crystal & symmetry & method & result \\
\hline
In$_{15}$Bi$_{4}$Sb & P4/mmm, No. 123 & r2SCAN+rVV10 & (ρλ)_max (worst transport axis) 13.5 ×10⁻¹⁶ Ω m² \\
LuRh4B4 & P42/nmc & DFT (r2SCAN) & absorption cross section per unit volume of a small sphere in water from 400 to 700 nm 14 μm²/μm³; absorption cross section per unit volume of a small sphere in water from 700 to 1350 nm 5.2 μm²/μm³ \\